DFT results

## Ca2Ni12Si7 (P-6)
DFT-HSE06 results
theoretical bandgap energy: 0.00 eV

## Sc2ZrN2 (R-3m)
DFT-r2SCAN results
average atomic basin volume of scandium from Bader analysis: 15.7 Å³
average atomic basin volume of zirconium from Bader analysis: 11.7 Å³
average atomic basin volume of nitrogen from Bader analysis: 13.8 Å³

## Fr$_{2}$LiF$_{3}$ (francium lithium fluoride) (#12)
DFT-r2SCAN results
hull distance: 12 meV per atom
mass density: 6.40 g/cc
SOC-corrected formation energy: -2.890 eV atom⁻¹

## TaNb4C4 (I4/m)
DFT-r2SCAN results
optical dielectric constant (real part, 633 nm): 0.74
imaginary part of the dielectric function at 633 nm: 26

## Ti6CuZn (P4/mmm)
DFT-r2SCAN results
electric field gradient V$_{zz}$ at Cu: -0.46 ×10²¹ V/m²
EFG asymmetry parameter η at the Cu site: 0.44
magnitude of C$_{Q}$(Cu): 2.44 MHz
highest Cu NQR frequency: 1.26 MHz
electric field gradient V$_{zz}$ at Zn: 0.11 ×10²¹ V/m²
EFG asymmetry parameter η at the Zn site: 0.26

## RbAgCrO$_{4}$ (rubidium silver chromium oxide) (#159)
DFT-r2SCAN results
VB1–VB2 splitting: 0.00 eV

## Ca$_{2}$RhSi (calcium rhodium silicide) (#160)
r2SCAN+rVV10 results
spectral position of the reflectivity minimum: 510 nm
R$_{min}$ at the reflectivity dip: 39 %

## Ba2SrAu6 (P6/mmm)
DFT-r2SCAN results
ħω_p: 4.29 eV
root-mean-square Fermi velocity: 8.24 ×10⁵ m/s
ρ$_{0}$ × λ: 22.7 ×10⁻¹⁶ Ω m²
smallest principal plasma frequency: 3.13 eV
largest principal value of ω$_{p}$: 4.76 eV
ρλ along the most favorable axis: 19.0 ×10⁻¹⁶ Ω m²

## Ba$_{3}$BiAs (barium bismuth arsenide) (#65)
r2SCAN+rVV10 results
electric field gradient V$_{zz}$ at As: -3.75 ×10²¹ V/m²
EFG asymmetry parameter η at the As site: 0.23
magnitude of C$_{Q}$(As): 28.2 MHz
highest As NQR frequency: 14.2 MHz

## Ag4GaAl2 (P3m1)
DFT-r2SCAN results
interband imaginary permittivity ε″ at 3 eV: 9.1
interband imaginary permittivity ε″ at 5 eV: 3.6

## CsTaB2O6 (Pmn21)
DFT-r2SCAN results
compression modulus: 90 GPa

## Ra$_{2}$CuO$_{3}$ (radium copper oxide) (#71)
DFT-r2SCAN results
magnetic ordering temperature in the mean-field approximation: 396 K
paramagnetic Curie temperature θ$_{p}$: -284 K
energy width of the spin-wave spectrum: 492 meV
maximum magnon velocity: 310 km/s

## BaHgGa$_{2}$Br$_{8}$ (barium mercury gallium bromide) (#148)
r2SCAN+rVV10 results
hull distance: 75 meV per atom
energy of cohesion: 2.94 eV atom⁻¹
mass density: 4.50 g/cc
SOC-corrected formation energy: -1.187 eV atom⁻¹

## intermetallic MnPd$_{4}$Au$_{4}$ (#139)
DFT-r2SCAN results
magnetic moment: 0.51 Bohr magnetons per atom

## BaPd$_{6}$Si$_{4}$ (barium palladium silicide) (#187)
DFT-r2SCAN results
interband imaginary permittivity ε″ at 3 eV: 12
interband imaginary permittivity ε″ at 5 eV: 7.0

## La$_{3}$SnTe$_{2}$ (lanthanum tin telluride) (#71)
r2SCAN+rVV10 results
interband imaginary permittivity ε″ at 0.5 eV: 4.2
interband imaginary permittivity ε″ at 0.75 eV: 1.4
interband imaginary permittivity ε″ at 1 eV: 4.4
interband imaginary permittivity ε″ at 1.25 eV: 7.6
interband imaginary permittivity ε″ at 1.5 eV: 8.9
interband imaginary permittivity ε″ at 2 eV: 9.5